We ran PBEsol on WO3 (space group Pm-3m) (uniaxial [110] strain of -2%) and found that its theoretical energy gap is 0.53 eV. Measurements on unstrained WO3 (P21/c) find a band gap of 2.7 eV.
When LaYSc2O6 (space group P-3m1) is calculated with PBE, the theoretical energy gap is 3.23 eV.
When Li2TaNbO6 (space group R-3) is calculated with PBEsol, the theoretical energy gap is 2.74 eV.
We ran r²SCAN on a freestanding sheet of MoSSe (strained +2% along both in-plane axes) and found that its theoretical energy gap is 1.16 eV.
When ordered Zr0.25Ti0.75O2 (space group P3m1) is calculated with HSEsol, the theoretical energy gap is 4.89 eV.
We ran PBEsol+D3(BJ) on Cd2AsF (space group P-6m2) and found that its theoretical energy gap is 0.00 eV.
When a freestanding sheet of PtS2 (lattice fixed to that of PtSe2) is calculated with WC, the theoretical energy gap is 1.36 eV.
When ScIn2GaO6 (space group R3) (-1.6% uniaxial strain along [11-20]) is calculated with HSE06, the theoretical energy gap is 4.26 eV.
When zincblende GaBi (uniaxial ε_[001] = +1.6%, ε⊥ = 0) is calculated with WC, the theoretical energy gap is 0.00 eV.
When Be2YN2Cl (space group P-6m2) (+1.6% biaxial strain in the (0001) plane) is calculated with GW (G₀W₀@PBE), the theoretical energy gap is 2.62 eV.
We ran LDA on ordered Ba0.5Ca0.5F2 (space group R-3m) and found that its theoretical energy gap is 6.23 eV.
We ran HSE06 on ordered K0.4Na0.6Br (space group I4/mmm) and found that its theoretical energy gap is 5.33 eV.
When AgAs3 (space group Pm-3m) is calculated with r²SCAN, the theoretical energy gap is 0.00 eV.
When ZnSe ((001) in-plane biaxial strain of -1%) is calculated with PBEsol, the theoretical energy gap is 1.24 eV. Experimentally, unstrained ZnSe (F-43m) has a band gap of 2.58 eV (298 K, direct).
When Sr2ZrTiO6 (space group P4/mmm) is calculated with PBE, the theoretical energy gap is 2.43 eV.
When Nb3AsP2 (space group Cm) ((010) in-plane biaxial strain of +1%) is calculated with r²SCAN, the theoretical energy gap is 0.00 eV.